Calculated properties

Calculations on PbHg2SeTe2 [Cm] with GGA-PBEsol yield an average volume per atom of 35 Å³/atom.